First-principles data

SevenNet-l3i5 (machine-learned potential) predicts that MgZn3Cd2O6 (Cm) (-1% biaxial strain in the (100) plane) has a strain energy Es of 1.160 meV atom⁻¹ and an average in-plane normal stress (+ tensile, − compressive) of -1.347 GPa. r²SCAN predicts that ZnTe (F-43m) (-4.5% uniaxial strain along [110]) has a strain energy Es of 13.36 meV atom⁻¹ and an axial stress under uniaxial loading (tensile positive) of -3.401 GPa. GGA-PBEsol gives ordered LiTa₀.₅Nb₀.₅O₃ (R3̄, rhombohedral) (-2.4% (0001) biaxial strain) a strain energy Es of 10.37 meV atom⁻¹ and an average in-plane normal stress (+ tensile, − compressive) of -6.286 GPa. PET-OMat-S+D3(BJ) (machine-learned potential) predicts that a sheet of ordered W₀.₅Mo₀.₅S₂ (uniaxial Δa/a0 = +1.6%, with a the shortest lattice vector) has a strain energy Es of 2.788 meV atom⁻¹ and a σ2D (uniaxial, tensile positive) of 1.891 N/m. GGA-PBEsol predicts that CoFe (Cmm2) (+3% biaxial strain in the (010) plane) (remark: doubtful) has a strain energy Es of 22.32 meV atom⁻¹. r²SCAN predicts that ordered Sn₀.₇₅Si₀.₂₅ (P4̄m2, tetragonal) (uniaxial [110] strain of +1.6%) has a strain energy Es of 1.370 meV atom⁻¹ and an axial stress under uniaxial loading (tensile positive) of 0.963 GPa. PET-OMat-S (machine-learned potential) predicts that Sr₂TiCrO₆ (P4/mmm, tetragonal) (-2.25% (001) biaxial strain) has a strain energy Es of 11.61 meV atom⁻¹ and an average in-plane normal stress (+ tensile, − compressive) of -7.484 GPa. GGA-PBE predicts that ordered GaP₀.₂₅As₀.₅Sb₀.₂₅ (Pm, monoclinic) (-3.6% (001) biaxial strain) has a strain energy Es of 27.57 meV atom⁻¹ and an average in-plane normal stress (+ tensile, − compressive) of -5.037 GPa. PET-OMAD-S (machine-learned potential) gives a sheet of GeBi2Te4 (+6% biaxial strain in its plane) a strain energy Es of 34.10 meV atom⁻¹ and a mean normal membrane stress (tension positive) of 3.656 N/m. DFT-LDA predicts that CdSiN₂ (R3m, rhombohedral) (-1% (0001) biaxial strain) has a strain energy Es of 2.781 meV atom⁻¹ and an average in-plane normal stress (+ tensile, − compressive) of -3.063 GPa. PET-OMAD-S+D3(BJ) (machine-learned potential) predicts that 2H-tungsten diselenide (biaxially strained by +1.6% in the (0001) plane, cell otherwise fixed) has a strain energy Es of 7.926 meV atom⁻¹ and an average in-plane normal stress (+ tensile, − compressive) of 4.059 GPa. GGA-PBEsol predicts that Ti₅Ge₃ (P6₃/mcm, hexagonal) (-1% (112̄0) biaxial strain) has a strain energy Es of 3.386 meV atom⁻¹ and an average in-plane normal stress (+ tensile, − compressive) of -2.845 GPa. MACE-MPA-0 (machine-learned potential) gives MgCoO2 (Cm) (+1% biaxial strain in the (100) plane, other dimensions held) a strain energy Es of 2.264 meV atom⁻¹ and an average in-plane normal stress (+ tensile, − compressive) of 2.893 GPa. rigid-ion Morse (force field) gives ordered Mg₀.₅Zn₀.₅SnO₃ (R3, rhombohedral) (+3.6% (0001) biaxial strain) a strain energy Es of 29.81 meV atom⁻¹ and an average in-plane normal stress (+ tensile, − compressive) of 11.21 GPa. PBE+D3(BJ) gives MgI₂O₆ (P3, trigonal) (+0.8% (0001) biaxial strain) a strain energy Es of 0.543 meV atom⁻¹ and an average in-plane normal stress (+ tensile, − compressive) of 0.915 GPa. PET-OMAD-S+D3(BJ) (machine-learned potential) gives InGa₂N₃ (P3m1, trigonal) (biaxially strained by +3% in the (0001) plane, cell otherwise fixed) a strain energy Es of 25.20 meV atom⁻¹ and an average in-plane normal stress (+ tensile, − compressive) of 10.09 GPa.